Computed values

Compound  Space group  Case  expt.  Method  Remark  Surface energy [J/m2]
AsIn$_2$P(11$\bar{2}$0) slab  R$\bar{3}$m  thickness t = 5.9 Å  -  DFT-LDA  doubtful: it includes the strain energy of another functional's geometry  0.92
chalcopyrite CuGaS$_2$(110) slab  I$\bar{4}$2d  thickness t = 7.6 Å  -  PET-MAD-S 1.6 (machine-learned potential)  -  0.55
F$_3$Y(10$\bar{1}$0) slab  P$\bar{3}$m1  thickness t = 17.0 Å  -  DFT (PBE)  doubtful: it includes the strain energy of another functional's geometry  0.25
stishovite (O$_2$Si)  P4$_2$/mnm  (110) surface, thickness t = 9.0 Å  O2Si (amorphous): mean surface energy 0.259 J/m² (296 K, heat of solution)  MACE-MPA-0 (machine-learned potential)  -  1.11
FeSn$_2$(101) slab  I4/mcm  thickness t = 4.1 Å  -  DFT (PBEsol)  not the ground state  0.97
AsGa$_4$P$_2$Sb(11$\bar{2}$0) slab  R3m  thickness t = 10.2 Å  -  MACE-MPA-0 (machine-learned potential)  -  0.51
Ca2N  R-3m  (11-20) surface, 8.9 Å film  -  PET-OMAD-S (machine-learned potential)  -  0.69
rock-salt HfN  Fm-3m  (110) surface, 6.4 Å film  -  SevenNet-0 (machine-learned potential)  -  2.04
Pt$_2$Si$_2$TiZr(100) slab  Pmn2$_1$  thickness t = 5.8 Å  -  vdW-DF-C09  doubtful: it includes the strain energy of another functional's geometry  2.74
t-Te(0001) slab  -  thickness t = 9.9 Å  -  DFT-LDA  -  0.55
B1 NSc(001) slab  -  thickness t = 17.9 Å  -  PET-OMAD-S (machine-learned potential)  -  1.36
TaMo3N4  P-3m1  (10-10) surface, 7.4 Å film  -  DFT (PBEsol)  -  2.38
SiTi(010) slab  Cmmm  thickness t = 4.1 Å  -  DFT (r2SCAN)  -  1.08
IrMo(11$\bar{2}$0) slab  P$\bar{6}$m2  thickness t = 9.6 Å  -  DFT (PBEsol)  -  3.41
AlGa$_2$N$_3$(100) slab  Imm2  thickness t = 9.5 Å  -  r2SCAN+D4+SOC  doubtful: it includes the strain energy of another functional's geometry  2.42
TiMoN  I41md  (110) surface, 5.9 Å film  -  MACE-MPA-0 (machine-learned potential)  -  2.41